Calculated properties

formula	symmetry	case	theory	result
Cu₃Ag₂Co₂	R3m	pressurized to 9 GPa	DFT-PBEsol	total magnetic moment per atom 0.45 μ_B/atom
Cu₆GdLaCa	P6/mmm	-	DFT-r2SCAN	D(E) averaged from about 0.4 eV below to about 0.4 eV above EF 0.578 states/eV per atom; electron spin polarization in an energy window around EF 5.20 %; maximum spin magnetic moment on a single atom 7.242 μB
Ba3Sn2GeF18	R32	-	GW (G₀W₀@r2SCAN)	calculated bandgap 10.04 eV
Cs2Rb2Au2PAs	Pm	-	RS-DDH	calculated min. direct gap 1.657 eV
Co2Cu5Al	R-3m	+0.75% uniaxial strain along [0001]	PBEsol+DMFT	calculated bandgap 0.00 eV
AlCu₅Nb₂	Pmmm	-	DFT-r2SCAN	mean atomic volume 13.9 Å3/atom
PtAg₂Ti	P4/mmm	-	PET-OMat-S (machine-learned potential)	lowest zone-centre optic mode frequency (negative when imaginary) 65.40 1/cm
Sr4Au3Sb	I4/mmm	+1% biaxial strain in the (001) plane	r2SCAN+SOC	mean atomic volume 29.4 Å3/atom